DFT results

When W₂Mo₁₃ (space group No. 2) is calculated with r2SCAN+SOC, the calculated band gap Eg is 0.00 eV.
We ran DD-r2SCANH on cobalt replacing zinc in ilmenite-type ZnSnO₃ (1 out of 8) and found that its calculated HOMO-LUMO gap is 3.554 eV, its net spin magnetization integrated over the cell is 3 μ_B and its largest local magnetic moment (spin contribution) is 2.775 μ_B.
When CdZn₄SSe₄ (space group No. 119) is calculated with GGA-PBEsol, the lowest zone-center optical phonon frequency (negative if imaginary) is 40.53 cm⁻¹.
We ran GGA-PBEsol on W₂MoGe₂Si₄ (space group No. 107) and found that its C33 is 482.7 GPa, its C44 is 193.6 GPa, its polycrystalline Poisson's ratio ν (Hill average) is 0.169, its longitudinal sound velocity vl (polycrystalline) is 6.883 km s⁻¹, its aggregate shear-wave velocity VS is 4.344 km s⁻¹ and its Debye temperature ΘD from the average sound velocity is 592.8 K.
When the (100) surface of SrAg₂Bi₂ (space group No. 129) (4.7 Å thick film) is calculated with DFT-LDA, the vacuum work function is 3.57 eV.
When Ge substituting for Sn in Ti3Sn (space group Pm-3m) (1 in 8) is calculated with BEEF-vdW, the energy of substitution is -0.50 eV.
We ran HSE on the (010) surface of Sc₃SiTe₂ (space group No. 12) (6.0 Å thick film) and found that its density of states within about 0.2 eV of the Fermi energy is 0.379 states/eV per atom.
When sulfur replacing phosphorus in PdP₃ (space group No. 204) (1 out of 24) is calculated with HSE, the density of states within about 0.4 eV of the Fermi energy is 0.300 states/eV per atom.
When mercury replacing zinc in chalcopyrite-type ZnSiP₂ (1 out of 10) is calculated with HSE (remark: doubtful: it includes the strain energy of another functional's geometry), the energy of substitution is 1.12 eV.
We ran HSE on lead replacing indium in SrAu₂In (space group No. 166) (1 out of 8) and found that its density of states within about 0.4 eV of the Fermi energy is 0.396 states/eV per atom.
When iron replacing tin (site 3 of 4) in HfSn₄S₃Se₇ (space group No. 156) (1 out of 12) is calculated with r2SCAN+rVV10, the net spin magnetization integrated over the cell is 1.956 μ_B and the largest local magnetic moment (spin contribution) is 2.273 μ_B.
We ran r²SCAN on indium replacing germanium in Cu₂ZnGeTe₄ (space group No. 121) (1 out of 4) and found that its energy of substitution is -0.92 eV.
When the (101̄0) surface of Ag₃ZnAl₆ (space group No. 164) (10.2 Å thick film) is calculated with GGA-PBEsol, the vacuum work function is 4.24 eV.
We ran rVV10 on a sheet of ZrSn3S7Se (space group Pm) (2 layers) (remark: doubtful: the gap is so narrow that the bands may be inverted) and found that its electron effective mass is 0.40 m0.
We ran DD-RSH-CAM on vanadium replacing cadmium in wurtzite-stannite Cu₂CdSiS₄ (1 out of 4) and found that its calculated width of the largest electronic gap close to EF is 2.754 eV, its calculated HOMO-LUMO gap is 2.754 eV, its net spin magnetization integrated over the cell is 3 μ_B and its largest local magnetic moment (spin contribution) is 2.582 μ_B. Experiment gives undoped Cu2CdSiS4 (orthorhombic, Pmn21) a band gap of 2.45 eV.
We ran r2SCAN-L on cadmium replacing silver in Pd₂Au₅Ag (space group No. 55) (1 out of 4) and found that its density of states within about 0.4 eV of the Fermi energy is 0.313 states/eV per atom.
We ran GGA-PBEsol on InAlB₄N₆ (space group No. 156) and found that its G_VRH is 150.5 GPa, its E_VRH is 378.0 GPa, its C11 is 440.6 GPa, its C12 is 134.2 GPa and its C13 is 132.4 GPa.
We ran optPBE-vdW on Ta3NbRu4 (space group I4/mmm) and found that its formation enthalpy is -0.28 eV/atom.
We ran BEEF-vdW on Hf₃VS₄Se₄ (space group No. 6) (remark: doubtful: it includes the strain energy of another functional's geometry) and found that its formation enthalpy is -1.27 eV/atom.
When Ag₂ZnSiO₄ (space group No. 82) is calculated with DFT-LDA, the calculated width of the largest electronic gap close to EF is 0.421 eV and the calculated HOMO-LUMO gap is 0.421 eV.
When Hf substituting for Ba (4-fold site) in palmierite-type Ba3Nb2O8 (space group R-3m) (1 in 6) is calculated with DFT-LDA (remark: doubtful: it includes the strain energy of another functional's geometry), the energy of substitution is 3.99 eV.
We ran r²SCAN on VSn2 (space group I4/mcm) and found that its formation enthalpy is 0.00 eV/atom.
We ran HSE on InSnCrF₆ (space group No. 143) and found that its magnetic moment is 0.33 μB/atom.
We ran BEEF-vdW on VMoSi2Ge2 (space group Aem2) and found that its average volume per atom is 14.1 Å^3/atom.
When ordered Mn₃Ge₀.₅Sn₀.₅ (space group No. 200) is calculated with PBEsol+DMFT, the calculated band gap Eg is 0.00 eV.
We ran HSE06+D3(BJ) on a sheet of HfSSe (space group No. 12) (number of layers: 5) and found that its calculated direct band gap is 1.486 eV and its hole effective mass (harmonic mean over directions) is 0.213 m0.
When aluminum replacing germanium in ordered Ge₀.₅Si₀.₅O₂ (space group No. 82) (1 out of 5) is calculated with r²SCAN, the net spin magnetization integrated over the cell is 1 μ_B and the largest local magnetic moment (spin contribution) is 0.152 μ_B.
When the (001) surface of CrNi₂ (space group No. 139) (21.3 Å thick film) is calculated with r²SCAN, the density of states within about 0.2 eV of the Fermi energy is 1.155 states/eV per atom.
When P substituting for Se in MgCd3Se4 (space group P-43m) (1 in 16) is calculated with PET-OMat-S (machine-learned potential), the energy of substitution is 1.80 eV.
We ran HSE on the (101̄0) surface of IrRh₂CoAl₄ (space group No. 166) (4.8 Å thick film) and found that its calculated band gap Eg is 0.00 eV.
We ran r²SCAN on a neutral Ni vacancy in Mg2NiAu4 (space group I4/mmm) (28-atom cell, from the pure elements) and found that its formation enthalpy is 0.97 eV.
When indium replacing tin in Zr₅ZnSn₃ (space group No. 193) (1 out of 12) is calculated with WC, the density of states within about 0.4 eV of the Fermi energy is 0.764 states/eV per atom.